DFT results

Calculations on MoMnGaN (P-3m1) with r²SCAN yield a density of states within about 0.4 eV of the Fermi level of 0.625 states/eV per atom, a spin polarisation near the Fermi level of -28.96 % and a largest spin moment on one atom of 2.249 μB.
With PET-OMat-S (machine-learned potential), we obtain for CsRb2Au3Sb2 (R-3m) a volume of 36.5 Å³ per atom.
Calculations on a neutral Al self-interstitial in CdAl4P4Se (R3m) (supercell size: 40 atoms, reference: pure elements) with SOGGA yield a formation energy of 2.84 eV.
Calculations on orthorhombic tungsten phosphide (110) (4.2 Å thick) with r²SCAN yield a mean distance to the nearest neighbour of 2.404 Å, a distance between the film's outermost nuclei of 4.128 Å and a shortest distance between two atoms of 2.365 Å.
Calculations on Co2GeO4 (Fd-3m) with r²SCAN yield a density of states within about 0.4 eV of the Fermi level of 0.524 states/eV per atom, a spin polarisation near the Fermi level of -100 % and a largest spin moment on one atom of 2.666 μB. Experiment gives it an ordered moment of 3.2 μB (spinel, for Co, neutron diffraction).
Calculations on trigonal silver fulminate (AgNCO) (R-3) with SCAN+rVV10 (remark: doubtful: it includes the strain energy of another functional's geometry) yield a formation energy of 0.35 eV per atom.
Calculations on Ir on the Ge site in Bi2Ge3O9 (P63/m) (1 out of 6) with LDA (remark: doubtful: it includes the strain energy of another functional's geometry) yield a substitution energy of 4.56 eV.
Calculations on Co11Pb3Si2 (P4/mmm) with SCAN+rVV10 yield a density of states within about 0.4 eV of the Fermi level of 0.635 states/eV per atom, a spin polarisation near the Fermi level of -37.65 % and a largest spin moment on one atom of 2.049 μB.
With PBEsol, we obtain for a (0001)-oriented slab of MgAg3In3 (≈11-Å-thick layer with the outermost In substituted by Sn, indices in the ordered crystal's lattice basis) (remark: doubtful) a density of states within about 0.2 eV of the Fermi level of 0.623 states/eV per atom.
Calculations on PdPt7Sn (Imm2) with optPBE-vdW yield a formation energy of -0.15 eV per atom.
With MACE-MPA-0 (machine-learned potential), we obtain for Cu4TiSiSe2Te4 (Cm) a formation energy of -0.23 eV per atom.
With r²SCAN, we obtain for CdZn5S3Se3 (Cm) a lattice constant a of 14.70 Å, a lattice constant b of 3.953 Å and a lattice constant c of 9.463 Å.
Calculations on TiMn7In (Imm2) with MACE-MPA-0 (machine-learned potential) (remark: doubtful: it relaxed to a cell whose proportions differ from the given one's by over 8%) yield a shear modulus (Hill average) of 55.76 GPa, a Young's modulus (Hill average) of 146.1 GPa, a highest zone-centre vibration of the computed cell of 237.3 cm⁻¹, an energy of mixing from Ti8In and Mn8In in the I4/mmm structure of -48.91 meV/atom, a Poisson's ratio (Hill average) of 0.310 and a longitudinal speed of sound in a polycrystal of 5.023 km/s.
Calculations on a neutral vacancy on the O sublattice (site 1 of 2) in CsRbLa2O4 (P-6m2) (cell size N_atoms = 32) with LDA yield a net spin moment of the cell of 0.000 μB and a largest spin moment on one atom of 0.000 μB.
Calculations on Ti2InN MAX phase with r²SCAN yield a calculated band gap of 0.00 eV. Experimentally, Ti2InN (P63/mmc) has a band gap of 0 eV (Cr2AlC type, a metal, no gap).
Calculations on Au8Al (I4/mmm) with HSE06 yield a calculated band gap of 0.00 eV.
With HSEsol, we obtain for NaAuC2 (110) (P4/mmm) (5.3 Å thick) an ionization potential of 6.31 eV.
Calculations on V3AgS6 (11-20) (R-3) (10.9 Å thick) with vdW-DF-cx (remark: doubtful: it includes the strain energy of another functional's geometry) yield a surface energy of 0.46 J/m².
Calculations on a neutral vacancy on the Pd sublattice (site 3 of 3) in Pt4Pd5In4 (P-1) (cell size N_atoms = 26) with PBEsol yield a density of states within about 0.4 eV of the Fermi level of 0.443 states/eV per atom.
Calculations on SrCa3Au2P2 (Cm) with PBEsol (remark: doubtful: it relaxed to a cell whose proportions differ from the given one's by over 8%) yield a hole mass (harmonic mean over directions) of 1.242 m_e, a highest zone-centre vibration of the computed cell of 279.9 cm⁻¹ and an energy of mixing from Sr2AuP and Ca2AuP in the R3m structure of 5.376 meV/atom.
Calculations on a neutral vacancy on the O sublattice (3-fold site) in Sr2MgPoO6 (C2/m) (cell size N_atoms = 30) with HSE06 yield a calculated gap between filled and empty levels of 1.815 eV.
With HSE06, we obtain for the (10-10) surface of Mg3Y3Pt2Al (P-62m) (6.4 Å film) (remark: doubtful) a density of states within about 0.2 eV of the Fermi level of 0.553 states/eV per atom.
With HSE06, we obtain for Sn on the Si site in Cd2Si2P3As (C2) (25% Sn substitution) a lattice constant a of 12.29 Å, a lattice constant b of 5.790 Å, a lattice constant c of 5.827 Å, a mean distance from the doped site to its 4 nearest neighbours of 2.511 Å and a change in volume per atom of 4.695 %.
With HSEsol, we obtain for the (101) surface of RhAuIn4 (P4/mmm) (11.1 Å film) (remark: doubtful: it includes the strain energy of another functional's geometry) a surface energy of 0.91 J/m².